First-principles data

formula	space group	method	r2SCAN gap with SOC [eV]
Nb2Ir2InSb	I-42d	r²SCAN + spin-orbit coupling	0.56
K3NaHf2O6	C2/m, No. 12	r²SCAN + spin-orbit coupling	5.10
C12H11N3O7	P-1, No. 2	r²SCAN + spin-orbit coupling	2.15
InAl3(BO3)4	R32, No. 155	r²SCAN + spin-orbit coupling	3.69
AgMgPO4	I-4, No. 82	r²SCAN + spin-orbit coupling	2.75
CsIOF4	Pnma, No. 62	r²SCAN + spin-orbit coupling	5.49
LiPbClF2	Cmcm, No. 63	r²SCAN + spin-orbit coupling	4.15
LaZnCl5	C2/c, No. 15	r²SCAN + spin-orbit coupling	4.76